Calculated properties

Compound; Symmetry; System; Functional; Remark; Result
bare Ru(0001); -; "reaction Hf(NMe2)4 → Hf(NMe2)3* + NMe2* (Hf(NMe2)4 = tetrakis(dimethylamido)hafnium) at a full inhibitor layer of benzotriazole (bound by benzotriazole → C6H5N3*; 1.9 per nm²), 1.57 nm² cell, gas at 10 Pa"; transition-state theory on optB88-vdW//r²SCAN+rVV10; "not checked against measurements; an unconfirmed saddle; the product can fall back, so it assumes a further step that takes 1 s; with estimated vibrations"; "log10 of the net turnover frequency in s⁻¹ at 150 °C, neglecting competing reactions -0.7; log10 of the net turnover frequency in s⁻¹ at 250 °C, neglecting competing reactions -4.4; log10 of the net turnover frequency in s⁻¹ at 350 °C, neglecting competing reactions -6.9"
a-SiO2 (4.1 OH/nm²); -; "reaction O-[C3H9Si]* + RuCp2 → O-Ru(C5H5)* + [C3H9Si]C5H5 (RuCp2 = bis(cyclopentadienyl)ruthenium) at a full inhibitor layer of (dimethylamino)trimethylsilane (bound by SiMe3(NMe2) + H* → SiC3H9* + C2H7N; 2.8 per nm²), less one molecule per cell,, 1.45 nm² surface unit cell, gas-phase pressure of 10 Pa"; transition-state theory on rev-vdW-DF2//r²SCAN+rVV10; "not checked against measurements; a higher saddle may lie on the way; an unconfirmed saddle; one patch of a glass that a learned potential made; the slab has a lower form; with estimated vibrations"; "log10 of the net turnover frequency in s⁻¹ at 150 °C, neglecting competing reactions -40.6; log10 of the net turnover frequency in s⁻¹ at 250 °C, neglecting competing reactions -33.0; log10 of the net turnover frequency in s⁻¹ at 350 °C, neglecting competing reactions -27.8"
GaInO4Zn; P2/m; N_{O}–Al_{Ga} pair, Ga and Zn ordered in rows, charge +2, spin 1/2, on the O site with 2 Ga and 2 Zn at a mean 1.99 Å, about Cs symmetry, nucleus: Zn with 3 O at 1.97 to 1.98 Å and 1 N at 2.12 Å, 2.12 Å from the atom with the most spin, mean of 2 alike; r²SCAN on HSE06 geometries; -; "zinc-67 nuclear quadrupole coupling constant (NQCC) 17.2 MHz; N↑ − N↓ in the atom's Voronoi cell 0.040 electrons"
the reaction Mo((CH3)3CN)2(N(CH3)2)2* → Mo(CH3C(CH2)(CH3)N)((CH3)3CN)(N(CH3)2)2* + H* on Mo(321) precovered with 5.4 Al per nm²; -; 1.67 nm² cell; RPBE//rev-vdW-DF2; the reactant is unbound in this method, so this means little; activation barrier relative to the adsorbed reactant 0.64 eV
a-HfO2 with 6.7 F/nm²; -; reaction Hf* + CO(g) → Hf(CO)* at a top Hf atom (originally bonded to 5 F and 1 O), A = 1.19 nm² per surface cell; r²SCAN+rVV10; "not checked against measurements; a state may be metastable; one patch of a glass that a learned potential made; the surface is metastable, as it has a lower form"; ΔE_rxn for the ligand-uptake step -0.42 eV
WZ AlN(0001) between (0001)-oriented rhenium plates with no voltage across them; -; 8 cation planes thick, hcp Re strained to fit the film, abrupt single-domain model; RPBE on r²SCAN+rVV10 geometries; the same calculation in HSE06 missed its lab check; "Φn (P pointing away from the interface) 2.19 eV; electron barrier height for polarization directed toward the interface 2.46 eV; depth of the valence-band maximum below the electrode Fermi level (P away from the interface) 2.16 eV; depth of the valence-band maximum below the electrode Fermi level (P toward the interface) 1.89 eV"
AlN; -; V_{Al}–Zr_{Al} pair, lowest-energy configuration for each charge state; DD-r²SCAN; not checked against measurements; "P_min (q = -2, EF at VBM), lowest principal value of the elastic dipole tensor Pij (P > 0 for expansion) -11.0 eV; elastic dipole P_mid (intermediate eigenvalue, positive for outward expansion of the crystal), charge -2, EF = VBM 29.4 eV; P_max(q = -2, EF = E_VBM), largest eigenvalue of the elastic dipole tensor (positive = expansion) 32.2 eV"
the gas-phase dissociative electron attachment e⁻ + IrHCl → IrH + Cl⁻; -; -; CCSD(T)//ωB97X-D3(BJ); not checked against measurements; thermodynamic threshold (T = 0 K) -0.20 eV
fcc Ir bicrystal with an asymmetric 52.2° Σ75 boundary (3 -4 0)∥(2 -11 10) and interstitial C at the boundary; -; stability rank 1 (of 160 sites, from the most stable down) by ML interatomic potential, 0.9 solute atoms per nm² of area; r2SCAN; -; "d_min(C-Ir) 1.95 Å; net atomic charge of the C solute from Bader analysis -0.62 e; Voronoi volume of the C solute 10.5 Å³"
gaseous PtO(CH3)2; -; -; ωB97M-V//ωB97X-D3(BJ); -; singlet–triplet gap (ET − ES) 22.5 kJ mol⁻¹
(111) face of silicon with one hydrogen atom chemisorbed on each outermost atom; -; band of the antisymmetric C-H stretch of CH3 bonded to C (6 modes per cell) at the reacting site after the step Si-H* + Hf(NEtMe)4 → Si-Hf(NEtMe)3* + HNEtMe, A_cell = 1.2 nm²; PBEsol; "not checked against measurements; the product may have lower forms"; absolute IR intensity A per cell (E-field perpendicular to the surface) 25 km/mol
gas-phase dissociative electron attachment e⁻ + AlPhCl → AlPh⁻ + Cl; -; -; r²SCAN-D4//ωB97X-D3(BJ); not checked against measurements; thermodynamic threshold (T = 0 K) 3.39 eV
Hf0.5Zr0.5O2:Ge (polar orthorhombic, Pca2_1) with Ge on 6.25% of cation sites and 3.12% of O sites vacant, the vacancies uncompensated; -; fully relaxed at zero stress, one Hf15Zr15Ge2O62 special quasirandom structure, uniform switching path that exchanges the polar and spacer layers; HSE06 on r²SCAN+rVV10 geometries; -; computed bandgap (at the transition state) 3.70 eV
Sc–Zn pair (neutral atoms, isolated); -; lowest of the calculated electronic states; scalar-relativistic r²SCAN; -; "relative energy E_rel of the second-lowest vs. the lowest electronic configuration found at 1.4 Å 0.12 eV; relative energy E_rel of the second-lowest vs. the lowest electronic configuration found at 1.5 Å 0.28 eV; relative energy E_rel of the second-lowest vs. the lowest electronic configuration found at 1.6 Å 0.43 eV; relative energy E_rel of the second-lowest vs. the lowest electronic configuration found at 1.8 Å 0.79 eV; relative energy E_rel of the second-lowest vs. the lowest electronic configuration found at 2 Å 0.59 eV; relative energy E_rel of the second-lowest vs. the lowest electronic configuration found at 2.2 Å 0.39 eV"
gaseous Nb(NH2)2⁺; -; cation of: diamidoniobium; ωB97M-V//ωB97X-D3(BJ); -; spin multiplicity of the lowest electronic state 3
a-In–Ga–Zn–O with cation ratio In:Ga:Zn = 5:1:6; -; "O atom (bonded to 1 In and 3 Zn; 2.64 Å from the defect) at an O vacancy holding two H (charge 0; as two H on metals; the missing O was bonded to 1 In and 3 Zn; nearest metals Zn at 1.9 Å, Zn at 1.9 Å, In at 2.1 Å, Zn at 2.2 Å and In at 3.6 Å)"; r2SCAN; "such values missed their lab check; a learned potential made the glass"; "¹⁷O quadrupolar coupling constant C_Q 4.43 MHz; asymmetry parameter of the nuclear quadrupole interaction 0.46"